Simulation summary

Task: estimate the r²SCAN result for an O atom (bonded to 4 In at 2.06 to 2.57 Å) in amorphous InGaZnO4 of low density (4.75 g/cm³) (defect-free, quenched sample 3) (remark: such values missed their lab check; a learned potential made the glass).
Answer: quadrupole coupling C_Q of ¹⁷O 4.53 MHz and field-gradient asymmetry η 0.43

Task: estimate the r2SCAN + a Boltzmann size-effect model result for Ni2CaSi (space group P63/mmc, hexagonal) (monocrystalline with (10-11) top facet, current flow along [-12-10], zero surface specularity) (remark: not checked against measurements; its bulk resistivity comes from a calculation that missed its lab check).
Answer: thin-film resistivity at 295 K (5 nm thick) 16.3 μΩ cm, thin-film resistivity at 295 K (10 nm thick) 12.3 μΩ cm and thin-film resistivity at 295 K (20 nm thick) 10.3 μΩ cm